Simulation summary

Crystal & System & Functional & Remark & Minimum nonbonded Zr(ads)···Cl(surf) distance [Å] & Largest Zr-N bond length change upon adsorption [Å] \\
\hline
Zr(NEtMe)4 adsorbed on Ge(100)-(2×1), with one Cl on each dimer atom & coverage 0.39 per nm², intact & r²SCAN+rVV10 & the gap nearly closes, so it's sensitive to the cell and method; at best metastable, as a reacted form is lower in r2SCAN+rVV10 & 3.70 & 0.025 \\